PBE+D3(BJ) run on zinc-blende ZnS (F-43m), +1.5% uniaxial strain along [111] finished: calculated direct gap Eg,dir = 2.096 eV [lab value: unstrained ZnS (zinc blende, F-43m): band gap 3.68 eV (direct, bulk)]
PBE run on TiPtSi (titanium platinum silicide) (F-43m, No. 216), +1% [001] uniaxial strain finished: crystal density = 8.759 g/cm^3, average distance from each atom to its closest neighbor = 2.556 angstrom, shortest Pt–neighbor distance in the first coordination shell = 2.556 angstrom, longest Pt–neighbour distance in the first coordination sphere = 2.556 angstrom, mean ε_trans = -0.372 %